Calculations on the neutral N self-interstitial in monoclinic AlB$_2$N$_3$ in Pm (48-atom supercell) with DFT-LDA yield a total spin magnetic moment of the cell of 1 Bohr magnetons and a maximum local spin moment of 0.439 Bohr magnetons.
Calculations on the (100) facet of orthorhombic ordered Cd$_{0.5}$Zn$_{0.5}$S in Pmn2$_1$ (5.9 Å thin film) with r2SCAN meta-GGA yield a γ$_{surf}$ of 0.46 J m⁻².
Calculations on tetragonal YV$_2$Al$_4$ in I4/mmm with r2SCAN meta-GGA yield a DOS within ~0.2 eV of E$_F$ of 0.533 states/eV per atom.
With DFT (PBEsol), we obtain for hexagonal Ti$_4$C$_2$SbP in P$\bar{6}$m2 a computed electronic band gap of 0.00 eV.
With HSE06 hybrid DFT, we obtain for the (010) facet of orthorhombic YRh$_2$Bi$_2$ in Pmmn (4.7 Å thin film) (remark: doubtful) a DOS within ~0.2 eV of E$_F$ of 0.471 states/eV per atom.
With DFT (PBEsol), we obtain for Hf3Fe2Cu in P4/mmm a DOS within ~0.4 eV of E$_F$ of 0.706 states/eV per atom.
With r2SCAN meta-GGA, we obtain for the (100) facet of tetragonal Ca$_2$CuFeO$_3$S in P4/nmm (7.5 Å thin film) a maximum local spin moment of 3.893 Bohr magnetons.
Calculations on Cl substituting for I (next to 3 Mg) in Mg2VI6 in P-1 (1 in 24) with BEEF-vdW yield a substitution energy E$_{sub}$ of -0.95 eV.